Computed values

amorphous In-Ga-Zn-O (In:Ga:Zn = 3:2:1), O atom (bonded to 3 In and 1 Ga; 3.31 Å from the defect) at interstitial H (charge +1; as a hydroxyl; nearest metals Zn at 2.4 Å, Ga at 2.5 Å, In at 2.6 Å, In at 2.9 Å and Ga at 3.0 Å)
functional: HSE06 on r²SCAN geometries
remark: such values missed their lab check; a learned potential made the glass
nuclear quadrupole coupling constant C_Q of ¹⁷O: -2.05 MHz

cubic Ni₃Al (space group Pm-3m), fluorine diffusing interstitially, p(HF) = p(H₂) = 1 bar, assuming a dilute solution and no compound formation
functional: RPBE + harmonic transition-state theory on rescaled r²SCAN geometries and vibrations
remark: not checked against measurements; run without spin, though r2SCAN would give the crystal moments
log₁₀ of the permeability Φ (atoms m⁻¹ s⁻¹) at 100 °C: -37.3
log₁₀ of the permeability Φ (atoms m⁻¹ s⁻¹) at 400 °C: -12.8
log₁₀ of the permeability Φ (atoms m⁻¹ s⁻¹) at 800 °C: -1.3

Si(nPr)Cl3 adsorbed on bare monoclinic WO3(001), associative (non-dissociative) adsorption at 0.92 nm⁻²
functional: ωB97M-V//r²SCAN+rVV10
remark: not checked against measurements; at best metastable, as a reacted form is lower in r2SCAN+rVV10
adsorbate binding energy Eb (more negative = stronger binding): -0.91 eV

zincblende GaAs, Va(As), minimum-energy configuration at every charge state
functional: DD-r²SCAN
charge-state -1 relaxation volume, Fermi level pinned to the valence band edge: -25.0 Å3
relaxation volume ΔV_rel of the -1 charge state, Fermi energy at the conduction band edge: -43.3 Å3
minimum dE_f/dε over defect orientations for biaxial tensile strain in the (001) plane, q = -1, EF at the VBM: 42 meV/%
maximum dE_f/dε over defect orientations for biaxial tensile strain in the (001) plane, q = -1, EF at the VBM: 317 meV/%
strain derivative of the defect formation energy for uniaxial stress along [110] (tensile strain positive), charge state -1, EF at the VBM, minimum over defect orientations: 21 meV/%
strain coefficient of the formation energy (tension positive) for uniaxial loading along [110] with free lateral relaxation, most positive over orientations, charge -1, Fermi level at EV: 156 meV/%